DFT results

Crystal & System & Method & Remark & Result \\
\hline
CCHCC* decomposition to CCHC* + C* on Si-terminated HfSi (210) (axes ordered b < c < a) & - & harmonic transition-state theory on optB88-vdW//rev-vdW-DF2 & the same calculation in rev-vdW-DF2 missed its lab check on barriers; the surface itself rearranges & base-10 logarithm of the per-site reverse rate constant in s⁻¹ at 300 °C and unit coverages 3.9 \\
step in which adsorbed Al(C2H5)3 and adsorbed RuF5 react to give adsorbed Al(C2H5)3F and adsorbed RuF4 on Al/Ru-terminated RuAl(110) & - & harmonic transition-state theory on r²SCAN+rVV10//rev-vdW-DF2 & the same calculation in rev-vdW-DF2 missed its lab check on barriers; a bond is so stretched that an adsorbate may be little more than its pieces; the energy of spin polarization is rev-vdW-DF2's; the slab's lower magnetic state isn't used; further bonds break past the saddle & base-10 logarithm of the per-site reverse rate constant in s⁻¹ at 300 °C and unit coverages -2.1 \\
reaction Ir(EtCp)(chd)* → Ir(EtCp)* + chd* on Ir(100) & chd: 1,3-cyclohexadiene & harmonic transition-state theory on rev-vdW-DF2 & this method missed its lab check on barriers; a much lower path may exist; DFT didn't follow the whole path & base-10 logarithm of the per-site reverse rate constant in s⁻¹ at 300 °C and unit coverages -45.7; log10 of the reaction probability per incident gas molecule at 300 °C -12.9 \\
reaction Ru(EtCp)2* + O* → Ru(cyclo[C(CH2CH2)CHCHCHCH])(EtCp)* + OH* on Ru(10-11) & - & harmonic transition-state theory on rev-vdW-DF2 & this method missed its lab check on barriers; an adsorbate's ring lies on the surface, and has nearly left its metal & base-10 logarithm of the per-site reverse rate constant in s⁻¹ at 300 °C and unit coverages -17.5 \\